Si nitride Si-N bond cleavage by H₂F₃⁻ (Si(NHSiH₃)F₂-NHSiH₃ cluster, aqueous phase), extra explicit waters: 3, etchant: 1 M, mechanism: associative by ωB97M-V/SMD//B3LYP-D4 (remark: this method missed its lab check) → electronic energy of the third intermediate relative to the separated reactants (adduct) -116.2 kJ/mol, electronic energy of the fourth transition state relative to the separated reactants (2 H transfers) -109.6 kJ/mol, electronic energy of the fourth intermediate relative to the separated reactants (adduct) -175.5 kJ/mol, electronic energy of the product complex relative to the separated reactants -196.2 kJ/mol
the aqueous cleavage of the Si-N bond of Si(NH2)F2-NHSiH3 (a cluster model of silicon nitride) by HF with HCl, 3 further explicit waters, etchant at 1 mol/L, its parts already together, associative path by ωB97M-V/SMD//B3LYP-D4 (remark: this method missed its lab check) → electronic energy of the third intermediate relative to the separated reactants (adduct) -209.5 kJ/mol, electronic energy of the fourth transition state relative to the separated reactants (Si-N breaks and H transfer) -133.6 kJ/mol, electronic energy of the product complex relative to the separated reactants -196.5 kJ/mol